Calculated properties

DFT (r2SCAN) run on TiW4 (C2/m) finished: minimum matching area on AlN(0001) within 2% lattice mismatch = 75 Å², epitaxial strain on AlN(0001) (best simple match) = 13.4 %